DFT results

Q: What does PBE0 give for K₂B₄O₇ (P-1)?
A: The ΔHf is -2.5 eV/atom.
In the lab, K2B4O7 (phase not stated) shows a formation enthalpy of -796.9 kcal/mol (polycrystal, 298 K, solution calorimetry).

Q: What does r²SCAN give for Sc₂Si₂O₇ (P-1)?
A: The ΔHf is -3.3 eV/atom.

Task: estimate the r²SCAN+rVV10 result for MgBi₂ (C2/m).
Answer: ΔHf 0.0 eV/atom

Q: What does r²SCAN+D4 give for TbHg₂ (P6/mmm)?
A: The ΔHf is -0.5 eV/atom.

Task: estimate the r²SCAN result for PdIr₂F₉ (P-1).
Answer: ΔHf -1.6 eV/atom

Q: What does r²SCAN give for Th3Cd2C (Cmmm)?
A: The ΔHf is -0.3 eV/atom.

Task: estimate the r²SCAN result for TaCo₃Ga₂ (P-3m1).
Answer: ΔHf -0.3 eV/atom

Task: estimate the r²SCAN result for SrYScTe₄ (Pnma).
Answer: ΔHf -1.7 eV/atom

Task: estimate the r²SCAN result for Na8Sn (I4/mmm).
Answer: ΔHf -0.1 eV/atom

Q: What does r²SCAN give for Gd₃ScO₆ (Cmc2₁)?
A: The ΔHf is -3.7 eV/atom.

Task: estimate the r²SCAN result for Sc₂TiN₃ (P-3m1).
Answer: ΔHf -2.1 eV/atom

Q: What does r²SCAN give for anti-CdI2-type Ta₂C?
A: The ΔHf is -0.7 eV/atom.
In experiments on it, the formation enthalpy is -210 kJ/mol (298.15 K).

Q: What does r²SCAN+rVV10 give for CaY2Te4 (P2/m)?
A: The ΔHf is -1.7 eV/atom.

Task: estimate the r²SCAN+rVV10 result for wurtzite-kesterite Cu₂ZnSiS₄.
Answer: ΔHf -0.7 eV/atom

Task: estimate the r²SCAN result for La₂Ni₂Cd₃ (Cmmm).
Answer: ΔHf -0.3 eV/atom

Q: What does r²SCAN give for Mn₃B (Cmcm)?
A: The ΔHf is -0.2 eV/atom.